Simulation summary

Task: estimate the HSE06 result for Pb2Li2S3 (space group R-3m).
Answer: computed least direct gap 1.77 eV

Task: estimate the HSE06 result for CeBa2O4 (space group Pbam).
Answer: computed least direct gap 4.27 eV and computed band gap with spin-orbit coupling 4.01 eV